Computed values

Calculations on wurtzite AlN containing 8.33 at.% gadolinium relative to total cations ((0001) film, 0% biaxial strain, one Al44Gd4N48 SQS) with r²SCAN+rVV10 yield a cell volume normalised by the number of cation sites of 21.89 Å³, a c/a of 1.589, a mean dimensionless internal parameter, u of 0.3839 and an average in-plane normal stress, (σ_1 + σ_2)/2, tension positive of 0.0 GPa.

With r²SCAN+rVV10, we obtain for tetragonal (P42/nmc) ZrO2:Sc with Sc at a cation-site fraction of 6.25% and compensating V_O at an O-site fraction of 1.56% (epitaxial constraint: polar phase (001), biaxial strain 0%, orientation of lowest energy for this phase, 1 SQS, Zr30Sc2O63) a cell volume normalised by the number of cation sites of 33.76 Å³ and an average in-plane normal stress, (σ_1 + σ_2)/2, tension positive of 1.8 GPa.

With r²SCAN+rVV10, we obtain for wurtzite GaN containing 4.17 at.% boron relative to total cations ((0001) film, equibiaxial strain -1%, one SQS realization (Ga46B2N48), lowest unconstrained path found for polarization switching in 48 f.u.) an average volume per cation in the transition-state structure of 22.18 Å³, an axial ratio c/a at the transition state of 1.688 and a calculated band gap (at the transition state) of 2.50 eV.

Calculations on tetragonal (P42/nmc) Hf0.5Zr0.5O2 with Ca on 6.25% of the cation sites and compensating vacancies on 3.12% of the O sites (clamped to the polar phase's (001) plane at 0% biaxial strain, in its own lowest orientation, one quasi-random Hf15Zr15Ca2O62 cell) with r²SCAN+rVV10 (remark: the tetragonal cell is distorted, and is tetragonal only on average) yield a cell volume normalised by the number of cation sites of 33.75 Å³ and an average in-plane normal stress, (σ_1 + σ_2)/2, tension positive of 1.1 GPa.

With r²SCAN+rVV10, we obtain for Ca-Zr co-doped h-BN-like GaN (4.17% Ca, 4.17% Zr of cation sites), constrained to be planar (stress-free, Ga44Ca2Zr2N48 SQS supercell, one configuration) a cell volume normalised by the number of cation sites of 22.81 Å³ and a c/a of 1.399.

Calculations on Si-doped layered hexagonal AlN with charge-compensating cation vacancies (Si on 18.8%, vacancies on 6.25% of cation sites), layers held flat (stress-free, Al36Si9N48 SQS supercell, one configuration) with r²SCAN+rVV10 yield a cell volume normalised by the number of cation sites of 18.87 Å³ and a c/a of 1.285.

Calculations on tetragonal (P42/nmc) ZrO2 with Mg on 6.25% of the cation sites and compensating vacancies on 3.12% of the O sites (clamped to the polar phase's (001) plane at +2% biaxial strain, in its own lowest orientation, one quasi-random Zr30Mg2O62 cell) with r²SCAN+rVV10 (remark: the tetragonal cell is distorted, and is tetragonal only on average) yield a cell volume normalised by the number of cation sites of 34.73 Å³ and an average in-plane normal stress, (σ_1 + σ_2)/2, tension positive of 8.3 GPa.

With r²SCAN+rVV10, we obtain for wurtzite AlN alloyed with La at 25% of cation sites, with La filling contiguous (0001) planes in turn (stress-free Al36La12N48 supercell, coherent polarization reversal via the layered hexagonal structure) (remark: the band's highest image may be no saddle) an average volume per cation in the transition-state structure of 27.75 Å³, an axial ratio c/a at the transition state of 1.296 and a calculated band gap (at the transition state) of 1.28 eV.

With r²SCAN+rVV10, we obtain for orthorhombic Pca2_1 HfO2 with La and Al on 3.12% and 3.12% of the cation sites and compensating V_O on 1.56% of the O sites (stress-free, Hf30LaAlO63 SQS supercell, one configuration) a cell volume normalised by the number of cation sites of 33.14 Å³ and an average anion off-centering along the polar direction, relative to the fluorite sites of 0.277 Å.

With r²SCAN+rVV10, we obtain for tetragonal (P42/nmc) Hf0.5Zr0.5O2:Ni with Ni at a cation-site fraction of 6.25% and compensating V_O at an O-site fraction of 3.12% (stress-free, Hf15Zr15Ni2O62 SQS supercell, one configuration) a cell volume normalised by the number of cation sites of 32.99 Å³ and an overall spin moment of the cell obtained from a parallel-spin initial guess of 4 μB.

With r²SCAN+rVV10, we obtain for the noncentrosymmetric orthorhombic Pca2₁ polymorph of ZrO2 ((011) film, biaxial in-plane strain of -2%) a cell volume normalised by the number of cation sites of 33.17 Å³, an average anion off-centering along the polar direction, relative to the fluorite sites of 0.301 Å and an average in-plane normal stress, (σ_1 + σ_2)/2, tension positive of -7.7 GPa.

Calculations on ZrO2:Ce (Pca2₁, Ce on 9.38% of cation sites) (zero external stress, single Zr29Ce3O64 SQS cell, lowest-lying free (unconstrained) switching path found, 32-f.u. cell) with r²SCAN+rVV10 yield an average volume per cation in the transition-state structure of 34.62 Å³ and a calculated band gap (at the transition state) of 2.46 eV.

With r²SCAN+rVV10, we obtain for antipolar orthorhombic (Pbca) ZrO2 with Y on 12.5% of the cation sites and compensating vacancies on 3.12% of the O sites, with the dopants clustered on neighbouring sites (unstrained Zr28Y4O62 supercell) a cell volume normalised by the number of cation sites of 34.41 Å³.

With r²SCAN+rVV10, we obtain for wurtzite AlN containing 16.7 at.% boron relative to total cations ((0001) film, +1% biaxial strain, one Al40B8N48 SQS) a cell volume normalised by the number of cation sites of 19.37 Å³, a c/a of 1.579, a mean dimensionless internal parameter, u of 0.3835 and an average in-plane normal stress, (σ_1 + σ_2)/2, tension positive of 4.9 GPa.

With r²SCAN+rVV10, we obtain for layered-hexagonal AlN (constrained flat) with O at a 12.5% anion-site fraction and cation vacancies at a 4.17% cation-site fraction for charge balance (unstrained Al46N42O6 supercell) a cell volume normalised by the number of cation sites of 19.26 Å³ and a c/a of 1.250.

With r²SCAN+rVV10, we obtain for rs-GaN with 25 cation% Ca and 12.5 cation% Ta (stress-free, Ga30Ca12Ta6N48 SQS supercell, one configuration) a cell volume normalised by the number of cation sites of 23.10 Å³.